Computed values

Sr2MnO3 (space group Immm, #71) was studied in r2SCAN meta-GGA, where its volume equals 14.7 Å^3/atom.
SrHg2As2 (space group R-3m, #166) was studied in optB88-vdW, where its enthalpy of formation equals -0.32 eV atom⁻¹.
BAl3N2P2 (space group P3m1, #156) was studied in HSE06 hybrid DFT, where its enthalpy of formation equals -0.31 eV atom⁻¹.
Ag3Cd (space group Pm-3m, #221) was studied in r2SCAN meta-GGA, where its volume equals 18.0 Å^3/atom.
Ti2Pt2GeC (space group R3m, #160) was studied in DFT-LDA, where its volume equals 15.3 Å^3/atom.
Within GGA-PBEsol, HfRu4VN6 (space group P3m1, #156) is found to have a N(E) within ~0.4 eV of E_F of 0.513 states/eV per atom.
Ca6STeSe4 (space group C2/m, #12) was studied in r2SCAN meta-GGA, where its volume equals 26.6 Å^3/atom.
β-HfMo2O8 ((001)-plane biaxial strain: -2%) was studied in GGA-PBEsol, where its energy relative to the unstrained structure equals 6.849 meV atom⁻¹ and its avg. in-plane stress (+ = tension) equals -4.447 GPa.